DFT results

- KZn4Sb3O12 (space group R3), (11-20) surface: DFT (r2SCAN) surface energy per unit area 1.21 J/m²
- pyrochlore Hg<sub>2</sub>Ru<sub>2</sub>O<sub>7</sub>: r2SCAN+rVV10 formation energy from the elements -0.91 eV per atom
- Heusler Co<sub>2</sub>FeGe (space group Fm-3m): DFT (r2SCAN) rigidity modulus 103 GPa, Young modulus 265 GPa
- calcium niobium oxide Ca<sub>5</sub>Nb<sub>4</sub>O<sub>15</sub> (space group P-3m1): hybrid DFT (HSE06) computed electronic band gap 4.04 eV
- ferroelectric SrBi<sub>2</sub>Ta<sub>2</sub>O<sub>9</sub>: G₀W₀@r2SCAN computed fundamental band gap from G₀W₀ 4.18 eV; vs experiment: band gap 3.94 eV (photoconductivity)
- ordered HgTe<sub>0.5</sub>Se<sub>0.25</sub>S<sub>0.25</sub> (space group I-42m): r2SCANh mean atomic volume 31.2 Å³/atom
- calcium gallium germanide Ca<sub>3</sub>GaGe<sub>3</sub> (space group Imm2): DFT (r2SCAN) density ρ 4.06 g/cm^3, E<sub>compound</sub> − E<sub>competing</sub> phases 33 meV per atom, cohesive energy of the solid 3.63 eV per atom, Fermi-level density of states 0.35 per eV per atom
- vanadium molybdenum oxide V<sub>2</sub>Mo<sub>2</sub>O<sub>11</sub> (space group P2<sub>1</sub>/m), (101) facet: r2SCAN+U surface energy per unit area 0.15 J/m²
- α-PbO2-type MgF<sub>2</sub>: a search for hops corrected in HSE06 (with a learned potential, which alone relaxed some or all structures) (remark: here with no correction for the supercell's size) activation energy for fluorine migration by the vacancy mechanism along the most favourable path, calculated with HSE06 0.758 eV
- S2 Si1 Sr2 Te2 (space group P2<sub>1</sub>/m): r2SCAN+rVV10 elongation of the Wulff shape 1.03, Wulff shape flatness 1.268, fraction of the Wulff shape covered by the predominant {hkl} family 36 %, Wulff-averaged surface energy 0.41 J/m², formation energy of a 5 nm nanoparticle -1.432 eV per atom, degree of sphericity of the equilibrium crystal habit 0.87
- calcium vanadium oxide CaV<sub>3</sub>O<sub>8</sub> (space group P2<sub>1</sub>/m), (10-2) facet: r2SCAN+U surface energy per unit area 0.60 J/m²
- C<sub>5</sub>H<sub>7</sub>ON<sub>3</sub>S·3H<sub>2</sub>O (space group P-1), C-site Ga (Ga<sub>C</sub>): r2SCAN+rVV10, against HSE06's band edges donor depth below E<sub>c</sub> 3.71 eV, acceptor ionisation energy (E<sub>A</sub> − E<sub>V</sub>) 1.86 eV, deepest defect level measured from the nearest band edge 1.86 eV, defect-related photoluminescence (PL) peak energy 1.60 eV, classical energy barrier to non-radiative capture at the defect 0.85 eV